Computed values

Task: estimate the r2SCAN result for tetragonal ZnGa4O4(PO4)2 (I-4, No. 82).
Answer: E_form -2.1 eV atom⁻¹

Q: What does r2SCAN give for trigonal Sn2As12P7 (P-3, No. 147)?
A: The mean atomic volume is 22 Å³/atom.

Q: What does Boltzmann equation in PET-MAD, on a structure that the potential relaxed and DFT didn't give for orthorhombic LiGeBO4 (Pnma, No. 62) (temperature: 300)?
A: The mean frequency-normalised phonon linewidth at 300 K from MLIP-based Boltzmann transport is 9.6 %.

Q: What does PBEsol with the coupling to phonons give for tetragonal lanthanum iridium phosphide (LaIrP) (I4_1md, No. 109)?
A: The linear specific heat coefficient is 7.23 mJ/(mol K²).